| compound | symmetry | system | functional | remark | result |
|---|---|---|---|---|---|
| Zn2Sb2O7 | C2/m | uniaxially strained by +2.4% along [001] | HSE06 | - | a 6.181 Å; b-axis length 9.568 Å; unit-cell parameter c 5.476 Å; calculated density 4.992 g/cm3; average nearest-neighbor distance 1.927 Å; smallest first-neighbour distance of antimony 1.894 Å |
| Y3AsOS2 | C2/m | - | MACE-MPA-0 (machine-learned potential) | without LO-TO splitting | maximum zone-center phonon frequency (no LO-TO splitting) 414 1/cm |